Calculated properties

r2SCAN+rVV10 gives the CuTl3TeSe (321) surface (I2_13) (remark: perhaps lowered by a distortion) a surface energy of 0.17 J/m².
r²SCAN predicts that the Rb3AsTeS3 (011) surface (Pnma) has a surface energy of 0.11 J/m².
r²SCAN gives the FeNaO2 (100) surface (Fdd2) a surface energy of 0.79 J/m².
r²SCAN gives the Fe3Mo4Si5 (100) surface (Amm2) a surface energy of 1.92 J/m².
r²SCAN gives the AuReTa6 (201) surface (Pm-3) a surface energy of 2.99 J/m².
r²SCAN gives the Co8Th3La (101) surface (P-4m2) a surface energy of 1.60 J/m².
r²SCAN predicts that the ordered ScAs0.5P0.5 (10-14) surface (R-3m) has a surface energy of 0.78 J/m².
r²SCAN gives the (110) surface of Fe7As17 (C2/m) a surface energy of 0.87 J/m².
r²SCAN gives the (310) surface of Tl2BaGeTe4 (I-42m) a surface energy of 0.24 J/m².
r²SCAN predicts that the ZnMnCaP2 (201) surface (P2_1/m) has a surface energy of 0.64 J/m².
r2SCAN+rVV10 predicts that the (0001) surface of Zn2ScGaS5 (R3m) has a surface energy of 0.43 J/m².
r²SCAN gives the Rb3K11Se3P4O16 (001) surface (P1) (remark: perhaps lowered by a distortion) a surface energy of 0.25 J/m².
r2SCAN+rVV10 gives the (011) surface of AgIn2O2(OH)4 (P-1) (remark: perhaps lowered by a distortion) a surface energy of 1.14 J/m².
r²SCAN gives the Fe6Mn2Ta (211) surface (I4_1/amd) a surface energy of 2.44 J/m².
r²SCAN predicts that the Cs3SiSe3 (11-1) surface (C2/m) (remark: may be polar) has a surface energy of 0.27 J/m².
r²SCAN predicts that the (102) surface of Be4Ga2Ge3SiN10 (P21) has a surface energy of 2.21 J/m².